Computed values

a slab of Pca2_1 Hf0.5Zr0.5O2(111) in contact on both sides with the (111) surface of short-circuited rhodium electrodes (6 cation planes thick, ordered alloy, fcc Rh strained to fit the film, abrupt single-domain model, polarization counted from cubic fluorite, polarized from bottom to top, with one O vacancy just under cation plane 6 from the bottom (by its place in the cubic fluorite), on a site that is fourfold in the bulk, one per 45 Å², neutral cell) was studied in RPBE on r2SCAN+rVV10 geometries (remark: not checked against measurements; includes a slide or shear of the stack), where its vacancy formation energy (relative to O2 at 0 K, uncorrected) equals 4.84 eV. Within RPBE on r2SCAN+rVV10 geometries, a short-circuited Al(111)/wurtzite AlN(0001)/Al(111) capacitor (8 cation planes thick, fcc Al strained to fit the film, abrupt single-domain model, polarized from bottom to top, with one N vacancy in the layer of cation plane 6 from the bottom, one per 58 Å², neutral cell) (remark: not checked against measurements; an electrode reconstructed) is found to have a vacancy formation energy (relative to N2 at 0 K, uncorrected) of 4.67 eV.